crystal  symmetry  theory  result
FeRhPt6  P4/mmm, no. 123  r2SCAN+SOC  anisotropy constant K -0.0089 MJ/m³; MCA energy -0.0066 meV per magnetic atom; spin contribution to the magnetization 0.66 T
Li2NpSn3Se6  C2/m, no. 12  r2SCAN+rVV10  maximum spin moment within an atomic sphere 3.15 μ_B
TaNi6Al  P4/mmm  r²SCAN  average Ta Bader charge 1.37 e; average Ni Bader charge -0.56 e; average Al Bader charge 1.97 e
C4H4CdN4O6  P21/c  r2SCAN+rVV10  E_f -0.29 eV atom⁻¹
Ti3Ir2Zn2  Cmmm  r²SCAN  B_0 170 GPa
Mg4AgAu15  P4/mmm  r²SCAN  450 nm reflectance 52 %; 550 nm reflectance 64 %; 633 nm reflectance 79 %; 650 nm reflectance 82 %
Y2GaP  Cmcm  r²SCAN  mean Bader basin volume V_Bader of Y 16.5 Å³; mean Bader basin volume V_Bader of Ga 28.7 Å³; mean Bader basin volume V_Bader of P 32.6 Å³
ZnGa5Al  P4/mmm, no. 123  r²SCAN  Zn 3d partial density of states at the Fermi level per eV per Zn atom 0.012; Ga 4s partial density of states at the Fermi level per eV per Ga atom 0.11; Ga 4p partial density of states at the Fermi level per eV per Ga atom 0.27; Al 3p partial density of states at the Fermi level per eV per Al atom 0.19
Cs2VBr5Cl  Fmm2, no. 42  r2SCAN+U+rVV10  effective electron mass in the a direction 1.8 m_0; electron effective mass along [001] 1.9 m_0; electron effective mass along b 5.2 m_0
YRu2  P63/mmc, no. 194  r²SCAN  Ru–Ru nearest-neighbor distance 2.55 Å; first-neighbor distance r(Y–Ru) 3.08 Å
CdCm6Si2S14  P3, no. 143  r²SCAN  M_tot 0.00 μB per formula unit
Sc4MgRuGa2  R-3m, no. 166  r²SCAN  E_f -0.54 eV atom⁻¹
Tl2VBr4Cl2  C2/m, no. 12  r2SCAN+U+rVV10  Néel transition temperature 3.9 K; molecular-field ordering temperature 11 K; Curie–Weiss temperature 7.2 K
FrAgCu2Se2  C2/m, no. 12  r2SCAN+rVV10 shifted to the HSE06 gap  long-wavelength limit of the optical refractive index n_∞ 2.24; ε_inf 5.03; refractive index at a wavelength of 589 nm 2.44; long-wavelength birefringence 0.167; birefringence Δn at 589 nm 0.336; optical absorption edge at 1 μm⁻¹ (direct transitions only) 2.66 eV
CaLaV2O6  Pm  r2SCAN+U  electron effective mass 1.60 m_0
PtAgZn4  C2/m, no. 12  r²SCAN  CIE 1976 lightness 84; a* (CIELAB colour) -1; CIELAB b* 7; CIELAB chroma C* 7
YHfCo10  Pmmm, no. 47  r²SCAN  mean atomic volume 13.3 Å³ per atom
Zr3PdPt2In2Al  Amm2, no. 38  r²SCAN  second-order elastic constant C44 73.4 GPa; second-order elastic constant C55 84.3 GPa; second-order elastic constant C66 83.9 GPa
Ca2MgZn3Ga4  P-4m2, no. 115  r²SCAN  mean atomic volume 19.6 Å³ per atom
Fr2LiSbBr6  Fm-3m, no. 225  HSE  calculated VBM–CBM gap 3.00 eV
TlAgMg2F6  Fm-3m, no. 225  r²SCAN  zz component of the Tl electric-field-gradient tensor in its principal axis system 0.00 ×10²¹ V/m²; zz component of the Ag electric-field-gradient tensor in its principal axis system 0.00 ×10²¹ V/m²; zz component of the Mg electric-field-gradient tensor in its principal axis system 0.00 ×10²¹ V/m²; zz component of the F electric-field-gradient tensor in its principal axis system 3.53 ×10²¹ V/m²; F quadrupolar asymmetry parameter η_Q 0.77
LiNb2B6  P6/mmm, no. 191  r²SCAN  real permittivity ε′ at 633 nm 1.4; ε″(633 nm) 22
Ti10Ge6C  P-31m  r²SCAN  450 nm reflectance 46 %; 550 nm reflectance 48 %; 633 nm reflectance 49 %; 650 nm reflectance 49 %
Ca2Mg3Si4  C2/m, no. 12  r²SCAN  bare conduction-electron plasma energy E_p 2.30 eV; minimum Drude plasma frequency over polarization directions 1.24 eV; energy of the lowest plasmon mode 13.86 eV; solar absorptance of an opaque sample 54 %; daylight transmission at 10 nm thickness 25 %; spectral width of the hyperbolic regime 0.00 eV